DFT results

r2SCAN+rVV10 gives Ti (10-10) on top of ZrSiO$_4$ (110) a shortest interatomic distance across the interface of 2.14 Å and an interface dipole Δ of -0.193 eV.